1. As2 Cd1 In2 Te1 (No. 156): r2SCAN+rVV10 mean atomic volume 30 Å^3/atom
2. Ca6Au2Si9 (Fmm2): r²SCAN mean atomic volume 22 Å^3/atom
3. C2 Hf1 Sc1 Ti1 (No. 164): r²SCAN mean atomic volume 14 Å^3/atom
4. Ca8 Ni15 O40 Si1 (No. 6): r2SCANh mean atomic volume 13 Å^3/atom
5. C3 Ge1 Si2 (No. 36): HSE06+D3 mean atomic volume 11 Å^3/atom
6. Ge4 O16 Pd3 Pt1 Rb8 (No. 81): r²SCAN mean atomic volume 21 Å^3/atom
7. Cs2AgAu2 (Cmce): r2SCAN+rVV10 mean atomic volume 31 Å^3/atom
8. MgMnZn4Sn6Sb3As9 (P1): r2SCAN+rVV10 mean atomic volume 27 Å^3/atom